| Compound | Functional | Minimum adsorbate–surface C–Rh distance [Å] | Minimum adsorbate–surface O–Rh distance [Å] | Length of the longest C-C bond within the adsorbed species [Å] | Intra-adsorbate C–O bond length [Å] |
|---|---|---|---|---|---|
| CCHCHCHCCCH₂CO/Rh(211) | rev-vdW-DF2 | 1.96 | 2.16 | 1.54 | 1.28 |